DFT results

Task: estimate the the study of doping limits (r2SCAN+rVV10, against HSE06's band edges) result for ScSbTe₃ (R3m).
Answer: p-type doping limit above the VBM -0.57 eV and upper limit of the Fermi level under n-type doping, measured down from the CBM 0.72 eV

Task: estimate the the study of doping limits (r2SCAN, against HSE06's band edges) result for luzonite Ga₃AlAs₄ (P4̄3m).
Answer: p-type doping limit above the VBM -0.59 eV and upper limit of the Fermi level under n-type doping, measured down from the CBM -0.223 eV

Q: What does the study of doping limits (r2SCAN, against HSE06's band edges) give for SnTa2O6 (Pnma)?
A: The p-type doping limit above the VBM is 1.07 eV.

Q: What does the study of doping limits (r2SCAN, against HSE06's band edges) give for Sr₃(BO₃)As (P6₃/mmc)?
A: The p-type doping limit above the VBM is -0.11 eV.

Q: What does the study of doping limits (r2SCAN, against HSE06's band edges) give for Ba2BiNbO6 (R-3)?
A: The p-type doping limit above the VBM is 0.43 eV.

Task: estimate the the study of doping limits (r2SCAN+rVV10, against HSE06's band edges) result for Ag₂InAlSe₄ (I4̄).
Answer: p-type doping limit above the VBM 0.10 eV and upper limit of the Fermi level under n-type doping, measured down from the CBM 0.339 eV

Q: What does the study of doping limits (r2SCAN+rVV10, against HSE06's band edges) give for Ag₂HgSnTe₂Se₂ (P1)?
A: The p-type doping limit above the VBM is 0.20 eV, the upper limit of the Fermi level under n-type doping, measured down from the CBM is 0.00 eV and the lower of the n-type and p-type doping limits is 0.00 eV.

Q: What does the study of doping limits (r2SCAN, against HSE06's band edges) give for In₅As₃Se₃ (Cm)?
A: The p-type doping limit above the VBM is 1.08 eV, the upper limit of the Fermi level under n-type doping, measured down from the CBM is -0.40 eV and the lower of the n-type and p-type doping limits is -0.40 eV.

Task: estimate the the study of doping limits (r2SCAN+rVV10, against HSE06's band edges) result for platinum(IV) sulfide (R3̄m).
Answer: p-type doping limit above the VBM -0.67 eV and upper limit of the Fermi level under n-type doping, measured down from the CBM -0.68 eV

Task: estimate the the study of doping limits (r2SCAN+rVV10, against HSE06's band edges) result for InGaN₂ (Pna2₁).
Answer: p-type doping limit above the VBM 0.04 eV and upper limit of the Fermi level under n-type doping, measured down from the CBM -1.91 eV

Q: What does the study of doping limits (r2SCAN, against HSE06's band edges) give for Ca₂Te₃O₈ (C2/c)?
A: The p-type doping limit above the VBM is 1.38 eV and the upper limit of the Fermi level under n-type doping, measured down from the CBM is 1.53 eV.

Q: What does the study of doping limits (r2SCAN+rVV10, against HSE06's band edges) give for Ga₄Se₃S (P6₃mc)?
A: The p-type doping limit above the VBM is -1.10 eV.

Task: estimate the the study of doping limits (r2SCAN, against HSE06's band edges) result for witherite (BaCO3) (Pnma).
Answer: p-type doping limit above the VBM 0.26 eV

Task: estimate the the study of doping limits (r2SCAN+rVV10, against HSE06's band edges) result for ZrSe₂S (P2₁/m).
Answer: p-type doping limit above the VBM -0.41 eV

Q: What does the study of doping limits (r2SCAN+rVV10, against HSE06's band edges) give for La₃AlO₆ (Cmc2₁)?
A: The p-type doping limit above the VBM is 0.99 eV.

Q: What does the study of doping limits (r2SCAN, against HSE06's band edges) give for La4MgSi3O13 (P63)?
A: The p-type doping limit above the VBM is 2.70 eV and the upper limit of the Fermi level under n-type doping, measured down from the CBM is 1.15 eV.